Computed values

[MACE-MPA-0 (machine-learned potential)] Rb₂Pt₃S₄ (Fmmm), neutral sulfur self-interstitial, 36-atom supercell, referenced to the pure elements (remark: doubtful: it relaxed to a cell whose proportions differ from the given one's by over 8%): formation energy E_f = 0.41 eV
[r2SCAN+D3(BJ)-ATM] In2PSb (Pm), neutral In vacancy (site 5 of 6), 24-atom cell, from the pure elements: formation energy E_f = 3.25 eV
[hybrid DFT (HSE06)] Ti₂VSi₃ (Amm2), neutral silicon monovacancy (site 2 of 3), 36-atom supercell, referenced to the pure elements (remark: doubtful: it includes the strain energy of another functional's geometry): formation energy E_f = 2.22 eV
[BEEF-vdW] TiNb2WAl12 (Cmm2), neutral Nb-on-Al antisite (next to 8 Al, 1 Nb, 1 Ti and 2 W), 48-atom cell, from the pure elements (remark: doubtful: it includes the strain energy of another functional's geometry): formation energy E_f = 1.02 eV
[DFT-LDA] Zr₆Al₂P (P-62m), neutral zirconium self-interstitial, 27-atom supercell, referenced to the pure elements (remark: doubtful: it includes the strain energy of another functional's geometry): formation energy E_f = 1.42 eV
[DFT (PBEsol)] CdHg3S2Te2 (Amm2), neutral S vacancy, 32-atom cell, from the pure elements: formation energy E_f = 1.37 eV
[DFT (PBEsol)] Cs₂AuBr₇ (I4/mmm), neutral gold self-interstitial, 30-atom supercell, referenced to the pure elements (remark: doubtful: the cell, or its vacuum, may be too small for this result): formation energy E_f = 1.23 eV
[BEEF-vdW] Zr₄CuC₂N (R-3m), neutral copper-on-nitrogen antisite defect, 32-atom supercell, referenced to the pure elements (remark: doubtful: it includes the strain energy of another functional's geometry): formation energy E_f = 5.18 eV
[DFT (PBEsol)] In₃SbSe₂ (I4/mmm), neutral indium-on-antimony antisite defect, 30-atom supercell, referenced to the pure elements: formation energy E_f = 0.42 eV
[optB86b-vdW] Mg₁₄GaSn (P-6m2), neutral nitrogen interstitial defect, 32-atom supercell, referenced to the pure elements (remark: doubtful: it includes the strain energy of another functional's geometry): formation energy E_f = -1.78 eV
[DFT (r2SCAN)] Cd₅ZnSe₆ (P3m1), neutral selenium monovacancy (site 1 of 6), 36-atom supercell, referenced to the pure elements: formation energy E_f = 3.01 eV
[PET-OMat-S (machine-learned potential)] CdPd3O4 (Pm-3n), neutral Cd interstitial, 32-atom cell, from the pure elements: formation energy E_f = 3.92 eV